Computed values

hexagonal zirconium cobalt silicide (ZrCo6Si6) (#191)
functional: MACE-MPA-0 (machine-learned potential)
enthalpy of formation: -0.58 eV per atom

trigonal titanium niobium nitride (TiNbN2) (#156)
functional: MACE-MPA-0 (machine-learned potential)
bulk modulus B: 224 GPa

fcc CrH2
functional: r²SCAN
remark: not the ground state; doubtful
average volume per atom: 6.8 Å³ per atom

trigonal Ga2BAs3 (#156), at 0.5 GPa
functional: r²SCAN
a: 3.803 Å
c-axis lattice parameter: 9.399 Å
mass per unit volume: 5.290 g/cm3
⟨dNN⟩: 2.259 Å
shortest As nearest-neighbour distance: 2.067 Å
longest As bond length in the first coordination shell: 2.441 Å

tetragonal ordered Mg0.2Zn0.8O (#82), ε_biax = -1% in the (001) plane
functional: GGA-PBEsol
electron band mass: 0.19 m_e

monoclinic lanthanum lead tantalum oxide (LaPb2TaO6) (#12), ε_biax = +3% in the (001) plane
functional: GGA-PBEsol
average volume per atom: 15.5 Å³ per atom

rhombohedral Co-Pd compound CoPd (#166)
functional: optB88-vdW
total magnetic moment per atom: 1.06 μB per atom
expt.: CoPd (phase not stated): saturation moment per atom = 1.16 μB

B1 AgBr, relaxed from the rocksalt structure
functional: r²SCAN+D3(BJ)+SOC
polycrystalline P-wave velocity: 3.098 km s⁻¹
shear sound speed (polycrystalline): 1.272 km s⁻¹
elastic Debye temperature θD: 149.4 K
expt.: longitudinal speed of sound = 3.06 km/s (low temperature, LA phonon velocity near zone centre), Debye temperature = 140 K (calorimetric, Debye fit near T = 0.3 theta)